Computed values

Formula & Symmetry & System & Method & Result \\
\hline
CdHgZn2Te4 & Amm2, #38 & Cm atomic arrangement with 46% mixed pairs & HSE06 hybrid DFT & D_calc 6.178 g/cm³; average nearest-neighbor distance ⟨dNN⟩ 2.716 Å; a 8.976 Å; b lattice parameter 8.989 Å; c 12.71 Å \\
CuCAsS & R3m & - & HSE06 hybrid DFT & D_calc 3.519 g/cm³; average nearest-neighbor distance ⟨dNN⟩ 1.831 Å; a 3.982 Å; c 18.82 Å; average distance from the As site to the atoms in its nearest-neighbour shell 1.653 Å \\